First-principles data

When LiAgCl$_{2}$ (P4/mmm, tetragonal) is calculated with PBE, the electron effective mass is 0.30 m_e.
We ran PBEsol on LaYAl$_{2}$O$_{6}$ (R32, rhombohedral) and found that its electron effective mass is 1.25 m_e.
We ran BLYP on SrPbHfTiO$_{6}$ (Pmmm, orthorhombic) and found that its electron effective mass is 0.72 m_e.
When Na$_{2}$Ba$_{6}$BiSbO$_{12}$ (R$\bar{3}$, rhombohedral) is calculated with PBE, the electron effective mass is 0.75 m_e.
When Ge$_{2}$SnN$_{4}$ (Pm, monoclinic) is calculated with PBEsol, the electron effective mass is 0.19 m_e.
We ran PBE on Na2TaNbO6 (R3m) and found that its electron effective mass is 0.55 m_e.
We ran TPSS on In3Al2P5 (Cm) (remark: doubtful) and found that its electron effective mass is 0.37 m_e.
We ran r²SCAN+D3(BJ) on Sb3GaSe3STe2 (Cm) and found that its electron effective mass is 0.24 m_e.
We ran LAK on PbCdSeTe (R3m, rhombohedral) and found that its electron effective mass is 0.19 m_e.
We ran WC on HgZrS$_{3}$ (R$\bar{3}$c, rhombohedral) and found that its electron effective mass is 0.34 m_e.
We ran r2SCAN on RbO (Immm, orthorhombic) and found that its electron effective mass is 0.68 m_e.
When a nanosheet of alpha-MoO$_{3}$ (thickness 1 layer) is calculated with LDA, the electron effective mass is 0.45 m_e.
When K4AgAuP2 (C2/m) is calculated with r2SCAN, the electron effective mass is 0.32 m_e.
When ZrBr$_{4}$ (P2/c, monoclinic) is calculated with rev-vdW-DF2 (remark: doubtful), the electron effective mass is 2.98 m_e.
We ran r²SCAN+D3(BJ) on WSSe (Cm, monoclinic) (remark: doubtful) and found that its electron effective mass is 0.54 m_e.
When GaAl4Sb5 (Imm2) is calculated with PBE+D4, the electron effective mass is 0.16 m_e.
When Al$_{6}$WO$_{12}$ (R$\bar{3}$, rhombohedral) is calculated with PBEsol (remark: doubtful), the electron effective mass is 6.32 m_e.
When Sn$_{4}$S$_{3}$Se$_{5}$ (Pm, monoclinic) is calculated with rev-vdW-DF2, the electron effective mass is 0.28 m_e.
When YGaO$_{3}$ (R3c, rhombohedral) is calculated with r2SCAN, the electron effective mass is 0.45 m_e.
When BN (P$\bar{6}$m2, hexagonal) is calculated with LDA, the electron effective mass is 0.80 m_e.
We ran PBE on ScAlBr5Cl (P1) (remark: doubtful) and found that its electron effective mass is 1.14 m_e.
When a sheet of Bi3SbSeTe5 (Cm) (1 layer) is calculated with LDA, the electron effective mass is 0.09 m_e.
When Ge$_{4}$SnSiN$_{8}$ (Pm, monoclinic) is calculated with PBEsol+D3(BJ), the electron effective mass is 0.26 m_e.
When LaYH6O6 (P-6) is calculated with LDA, the electron effective mass is 0.55 m_e.
When W$_{2}$MoS$_{3}$Se$_{3}$ (Cm, monoclinic) is calculated with vdW-DF2 (remark: doubtful), the electron effective mass is 0.65 m_e.
When Ge$_{3}$C$_{5}$ (P$\bar{4}$3m, cubic) is calculated with PBE+SOC, the electron effective mass is 0.34 m_e.
We ran PBEsol+D3 on Cs$_{5}$AgSe$_{2}$S (Cm, monoclinic) and found that its electron effective mass is 0.30 m_e.
We ran LDA on B$_{2}$NP (R3m, rhombohedral) and found that its electron effective mass is 0.40 m_e.
When a nanosheet of In$_{3}$GaSe$_{3}$S (Pm, monoclinic) (2 layers thick) is calculated with LDA, the electron effective mass is 0.16 m_e.
When a nanosheet of Pb$_{5}$Ge$_{3}$Se$_{8}$ is calculated with PBEsol+SOC, the electron effective mass is 0.29 m_e.
We ran rev-vdW-DF2 on a sheet of α-GeSe (Pnma) (1 layer) (remark: doubtful) and found that its electron effective mass is 0.19 m_e.
We ran PBE on Ga$_{2}$AlInO$_{6}$ (Cm, monoclinic) and found that its electron effective mass is 0.25 m_e.